Simulation summary

crystal & space group & case & theory & remark & result \\
\hline
antipolar orthorhombic (Pbca) ZrO2 with Er on 6.25% of the cation sites and compensating vacancies on 1.56% of the O sites & - & clamped to the polar phase's (001) plane at 0% biaxial strain, in its own lowest orientation, one quasi-random Zr30Er2O63 cell & HSE06 on r2SCAN+rVV10 geometries & not checked against measurements; 4f levels left out & energy of the highest filled state with respect to the polar Pca2_1 film's, with the anions as the alignment reference -0.11 eV; conduction-band offset relative to the polar Pca21 film (anion-aligned) -0.03 eV \\
a Si vacancy near the interface of nitrided SiO2 on the polar faces of 4H-SiC & - & 0.6 Å into the 4H-SiC from interface 1, the Si face, (0001), of 4H-SiC against nitrided SiO2, at a site bonded to 3 C + 1 N & HSE06 & one site in one model; this method missed its lab check & isotropic C-13 hyperfine parameter of the atom with the largest spin population, charge -3 116.2 MHz \\
wurtzite GaN & - & W in an interstitial position (W_i), charge +1, spin 1/2, about Cs symmetry, nucleus: Ga with 4 N at 1.93 to 1.95 Å, 4.96 Å from the atom with the most spin, mean of 2 alike & DD-PBE0 on HSE06 geometries & - & ⁶⁹Ga quadrupole coupling constant -6.72 MHz; ∫(ρ↑ − ρ↓) dV over the atom's Voronoi cell 0.002 electrons \\
amorphous In-Ga-Zn-O (In:Ga:Zn = 1:2:1) & - & Zn atom (bonded to 4 O; to 5 O without the defect; 2.38 Å from the defect) at interstitial H (charge -1; as a hydroxyl; nearest metals Zn at 2.3 Å, Zn at 2.4 Å, Ga at 2.6 Å, Zn at 2.8 Å and Ga at 3.1 Å) & HSE06 on r2SCAN geometries & such values missed their lab check; a learned potential made the glass; metals trap two of the electrons, and in HSE06 such forms are almost never as stable as charge +1; the sign means little, as η is near 1 & ⁶⁷Zn quadrupolar coupling constant C_Q -17.8 MHz \\
dissociation of adsorbed Rh(CH2CHCH2)(CO)2 into adsorbed Rh(CH2CHCH)(CO)2 and adsorbed H on the Si-terminated (011) surface of MnP-type RhSi (b < a < c setting) precovered with 20.2 Rh per nm² & - & surface cell area 1.58 nm² & harmonic transition-state theory on RPBE//rev-vdW-DF2 & an adsorbed state may be short-lived; it may split as it lands; the barrier may be too high, as the path starts above the reactants' lowest state; may be too fast, as any rise to the separated fragments isn't counted & log10 of the forward rate coefficient in s⁻¹ at 200 °C 6.7; log10 of the forward rate coefficient in s⁻¹ at 300 °C 8.0; log10 of the forward rate coefficient in s⁻¹ at 400 °C 8.9 \\
missing In atom near the interface of Al2O3 on In0.5Ga0.5As(001) terminated by cations & - & 9.3 Å into the In0.5Ga0.5As from interface 2, the lower cation-terminated (001) face of In0.5Ga0.5As against Al2O3, at a site bonded to 4 As & HSE06 & one site in one model; the defect moves or rebonds away from this site; this method missed its lab check; includes rebonding & mass-weighted displacement ΔQ between charge states +3 and +1 34.6 amu^½ Å \\
decomposition of surface-bound SiF4 to surface-bound SiF3 and F on Si-terminated IrSi(011) (b < a < c) bearing an Si precoverage of 15.3 per nm² & - & surface cell area 1.57 nm² & optB88-vdW//rev-vdW-DF2 & the same calculation in rev-vdW-DF2 missed its lab check on clean surfaces' barriers; the surface itself rearranges; the layer is metastable; DFT didn't follow the whole path; it binds differently on the clean surface & change in transition-state energy from the clean surface, with both energies relative to the gas -0.03 eV \\
rutile GeO2 & P42/mnm & W migration by the interstitial mechanism, path: the lowest for long-range travel along one line, charge +3 & PBEsol & a rival form or path lies close; the supercell may bias an open shell's anisotropy; not checked against measurements & slope of migration energy vs. tensile biaxial strain in the (001) plane -121 meV/%; smallest signed change in migration barrier per unit tensile strain over all orientations, uniaxial stress along [100] -57 meV/%; maximum strain derivative of the migration barrier over orientations, uniaxial stress along [100] (tensile strain positive) -4 meV/% \\
Hf(CpH)Cp adsorbed on Hf/N-terminated HfN(100) & - & - & rev-vdW-DF2 & - & smallest bond length between Hf of the adsorbate and N of the surface 2.23 Å; d_min(Hf_ads-Hf_surf) 3.22 Å; smallest bond length between C of the adsorbate and Hf of the surface 2.39 Å; smallest bond length between H of the adsorbate and Hf of the surface 2.24 Å; longest hafnium-carbon bond length in the adsorbate 2.59 Å; longest C-C bond length in the adsorbate 1.54 Å \\
a-In-Ga-O (cation ratio In:Ga = 1:2) & - & O atom (of a hydroxyl; neighbours Ga at 2.03 Å (which has 5 O), Ga at 2.03 Å (5 O), In at 2.15 Å (6 O); H at 0.971 Å; 0.97 Å from the defect) at an O vacancy holding two H (charge +2; as one H on metal and a hydroxyl; the missing O was bonded to 2 In and 1 Ga; nearest metals Ga at 1.9 Å, In at 2.7 Å, Ga at 3.0 Å, Ga at 3.2 Å and In at 3.4 Å) & r2SCAN & not checked against measurements; a learned potential made the glass; without the cell's charged background, about 0.2 eV higher per unit of positive charge; with the core hole its sign may differ & initial-state contribution to the O 1s binding energy shift from the average over O atoms in the defect-free film 0.96 eV; initial-state chemical shift of the O 1s XPS binding energy from the same atom's defect-free value 1.52 eV \\
alpha-Al2O3 & R-3c & complex of a C atom occupying an Al lattice site and an Y atom occupying an Al lattice site (C_Al–Y_Al), charge 0, spin 1/2, about C1 symmetry, nucleus: O with 4 Al at 1.84 to 1.97 Å, 2.54 Å from the atom with the most spin & PBEsol on HSE06 geometries & - & ¹⁷O A_iso -5.69 MHz; electron–nuclear dipolar coupling constant T for ¹⁷O (A∥ = A_iso + 2T) -2.84 MHz; ¹⁷O quadrupolar coupling constant C_Q 2.66 MHz; ∫(ρ↑ − ρ↓) dV over the atom's Voronoi cell 0.019 electrons \\
zinc-blende InP & F-43m & P on In's site next to interstitial H, charge +1, C3v symmetry & PBEsol at r2SCAN's lattice & further local modes may be missing & H–P bond length at the defect (64-site supercell, single k-point) 1.451 Å; average P–P bond length over 3 bonds to the defect P in a 64-site supercell with one k-point 2.283 Å \\
rutile O2Ti & - & Mn atom occupying a Ti lattice site (Mn_Ti), charge -2, spin 5/2, about D2h symmetry, nucleus: O with 2 Ti at 1.86 to 1.87 Å and 1 Mn at 2.07 Å, 2.07 Å from the atom with the most spin, mean of 2 alike & r2SCAN on HSE06 geometries & - & ¹⁷O quadrupolar coupling constant C_Q -1.66 MHz; ∫(ρ↑ − ρ↓) dV over the atom's Voronoi cell 0.022 electrons \\
SnS-type PbSnSeTe monolayer with Sn and Te on top and Pb and Se on the bottom & - & initialized with a polar distortion and relaxed & r2SCAN+rVV10 & not checked against measurements & effective charge per metal atom averaged over the polar displacement 5.6 e \\
Rh & Fm-3m & cleavage fracture on a (111) plane decorated with La_Rh substitutional defects, 4.0 La atoms/nm² (1 per 4 primitive surface cells), charge-neutral supercell, cleaved between atomic layers 2.19 Å apart & RPBE on rescaled r2SCAN geometries & the same calculation in r2SCAN missed its lab check; may be of another magnetic state & change in relaxed work of separation per La atom (bulk-to-surface segregation energy, negative if embrittling) -2.67 eV; relative change in relaxed work of separation with respect to the pure crystal -45.6 % \\
(001)-oriented polar orthorhombic Hf0.5Zr0.5O2 (space group Pca2_1) between short-circuited (110)-oriented molybdenum electrodes & - & 8 cation planes thick, ordered alloy, bcc Mo strained to fit the film, abrupt single-domain model, polarization counted from cubic fluorite, polarized from bottom to top, one added O atom between cation planes 3 and 4 from the bottom, one per 79 Å², neutral cell, planes counted from the interface the polarization points away from & r2SCAN+rVV10 & not checked against measurements & N(E_F) in cation plane 7 0.0086 per eV per cation; N(E_F) in cation plane 8 0.17 per eV per cation \\
GaInO4Zn & R3m & Be atom occupying an In lattice site (Be_In), chemically ordered cell, 1E20 defects/cc, each of charge -1, Be relaxes away from the substitutional site, carrier scattering of phonons omitted & r2SCAN + T-matrix and Boltzmann transport & this method missed its lab check on dopants that give free carriers; the defect's scattering is probably a little low; the real, disordered material conducts heat much less well & average defect scattering rate of 1 THz phonons from the force-constant difference alone 0.33 ns⁻¹; average defect scattering rate of 1.5 THz phonons from the force-constant difference alone 1.9 ns⁻¹ \\
SrHfO3 (perovskite, 8 f.u.) with 1 Mg-for-Hf and 1 W-for-Hf substitutions & - & stress-free P-1 structure, most stable ordering found, pseudocubic frame with a ≤ b ≤ c & r2SCAN+rVV10 & not checked against measurements & lattice parameter a 4.045 Å; lattice parameter b 4.048 Å; c-axis lattice constant 4.054 Å; V/Z 66.39 Å3; mean interoctahedral B–X–B bond angle 159.6 degrees; largest cell-angle deviation Δθ_max from 90° 0.1 degrees \\
a-In-Zn-O (cation ratio In:Zn = 1:2) & - & O atom (bonded to 3 In and 1 Zn; 3.21 Å from the defect) at an O vacancy with two H 4.1 and 4.2 Å away (charge 0; as two H on metals; the missing O was bonded to 4 In; the metals nearest to the vacant site are In at 2.3 Å, In at 2.6 Å, In at 2.6 Å, In at 2.8 Å and Zn at 3.0 Å) & LAK on r2SCAN geometries & such values missed their lab check; a learned potential made the glass & nuclear quadrupole coupling constant C_Q of ¹⁷O 2.44 MHz \\
monoclinic HfO2 & - & As atom occupying an O lattice site (As_O), threefold-coordinated O site, charge state +5, As relaxed off-site into an interstitial–vacancy-like configuration & r2SCAN & - & on-site force constant of As along the softest direction 17.7 eV/Å²; on-site force constant of As along the intermediate principal axis 24.1 eV/Å²; on-site force constant of As along the stiffest direction 36.6 eV/Å² \\
Ir & Fm-3m & unsupported 3.95-nm-thick nanosheet with (110) faces, made, 29 atomic layers thick, [1-10] transport direction, T = 300 K & PBEsol on rescaled r2SCAN geometries & not checked against measurements; a lower magnetic state may have been missed & G_ball/W 80.3 G₀/nm; area-specific ballistic conductance G_bal/A 1.58 ×10¹⁵ S/m²; bulk-normalized ballistic conductance per area 0.775; (σ/τ)/(σ/τ)_bulk at equal constant τ 0.637 \\
[VOF(OH)3]²⁻ in aqueous solution & - & distorted square pyramidal, doublet & B3LYP-D4/C-PCM with no outer waters & - & bond length d(V-F) 1.948 Å; length of the terminal V–oxo bond 1.640 Å; shortest V–O(hydroxo) bond distance 1.938 Å; longest V–O(hydroxo) distance 1.952 Å \\
Al(CH3)3(ads) → Al(CH3)2(ads) + CH3(ads) on RhAl(110) (Al/Rh termination, Al precoverage 15.8 nm⁻²) & - & surface cell area 1.01 nm² & r2SCAN+rVV10//rev-vdW-DF2 & the same calculation in rev-vdW-DF2 missed its lab check on clean surfaces' barriers; the surface itself rearranges; the clean surface's value is doubtful & change in transition-state energy from the clean surface, with both energies relative to the gas 0.64 eV \\
CW & P-6m2 & solute Ga atoms, Δμ_i ≤ 0 and vacancy E_f ≥ 0 as the only bounds on the rich limits, no limits from other compounds & r2SCAN & this method missed its lab check & activation energy for W-vacancy-mediated diffusion at equilibrium under W-rich conditions, referenced to the most stable site 9.02 eV; equilibrium activation energy Q for diffusion via C vacancies in the W-rich limit, measured from its lowest-energy site 6.00 eV; equilibrium activation energy Q for diffusion via W vacancies in the C-rich limit, measured from its lowest-energy site 8.56 eV; activation energy for C-vacancy-mediated diffusion at equilibrium under C-rich conditions, referenced to the most stable site 7.38 eV \\